DFT results

At the r2SCAN+rVV10 level, Li2CaNpCl8 [P-1] shows a net moment of 0.25 μB/atom.
According to DFT (r2SCAN), Ti6FeNi5 [P2/m] has a net moment of 0.14 μB/atom.
According to DFT (r2SCAN), Fe5Co [P-3m1] has a net moment of 2.50 μB/atom.
At the DFT (r2SCAN) level, VZn15 [P-6m2] shows a net moment of 0.00 μB/atom.